DFT results

compound; space group; functional; bulk modulus B [GPa]
tetragonal LaY₃O₄I₄; I4mm; PBE+D3(BJ); 35
monoclinic Al₄PSbAs₂; Pm; PET-OMAD-S (machine-learned potential); 65
monoclinic In₂S₂Se; C2; PET-OMat-S (machine-learned potential); 64
In4P2AsSb; Pmm2; PBE; 49
trigonal Sc₃CuRu₂; P3̄m1; PBE; 125
Y4BiSb3; Pm-3m; PBE; 59
cubic Ge₇C; P4̄3m; PET-OMat-S (machine-learned potential); 70
orthorhombic TlInHf₂O₆; Amm2; MACE-MPA-0 (machine-learned potential); 49
ScInN2; P3m1; PBEsol; 140
orthorhombic CsSrCl₃; Cmcm; PBE; 17
cubic BaSrZnTeO₆; F4̄3m; PBEsol; 137
hexagonal La₃Sc; P6₃/mmc; PET-OMat-S (machine-learned potential); 27
Y4P3S; Pm-3m; PBE; 89
monoclinic ZrSn₃S₈; C2/m; SevenNet-l3i5+D3(BJ) (machine-learned potential); 39
orthorhombic InGa₄As₅; Imm2; PBE; 58
SrCa2PbO; P4/mmm; WC; 55